the reaction Rh(acac)(CO)2* → Rh(acac)(CO)* + CO* on Rh(211) precovered with 11.2 B per nm², 1.78 nm² cell, acac: acetylacetonate by harmonic transition-state theory on RPBE//rev-vdW-DF2 (remark: the surface itself rearranges; may be too fast, as any rise to the separated fragments isn't counted) => log10(kf/s⁻¹) at 200 °C 11.5, log10(kf/s⁻¹) at 300 °C 11.8, log10(kf/s⁻¹) at 400 °C 12.0, reactive sticking coefficient at 300 °C (log10) 0.0